DFT results

Crystal & Case & Theory & Remark & ΔE‡ (from the adsorbed state) [eV] \\
\hline
amorphous Al$_{2}$O$_{3}$ surface with an OH density of 7.2 nm⁻² & reaction O-[C4H12NSi]* + Mo(NtBu)2(NMe2)2 → O-Mo(NtBu)2(NMe2)* + [C4H12NSi]NMe2 (Mo(NtBu)2(NMe2)2 = bis(tert-butylimido)bis(dimethylamido)molybdenum) at a full inhibitor layer of bis(dimethylamino)dimethylsilane (bound by SiMe2(NMe2)2 + H* → SiC4H12N* + C2H7N; 1.8 per nm²), 1.11 nm² supercell & optB88-vdW//r2SCAN+rVV10 & not checked against measurements; a higher saddle may lie on the way; an unconfirmed saddle; crowded by its periodic images; one patch of a glass that a learned potential made; the slab has a lower form & 3.36 \\